TaC in No. 225, sheared along [110] on (001), cell otherwise free to relax by r2SCAN (remark: past the first instability in r2SCAN) -> strain along the plane normal under 21% shear 1.8 %, strain along the plane normal under 24.5% shear 2.9 %, strain along the plane normal under 25.7% shear 3.3 %, strain along the plane normal under 28% shear 4.3 %, strain along the plane normal under 31.5% shear 6.2 %
NbAl3 in No. 139, D0₂₂, isotropic in-plane tension of (110), free to relax along the normal by r2SCAN -> ε_⊥ at biaxial strain ε_∥ = 12% -2.2 %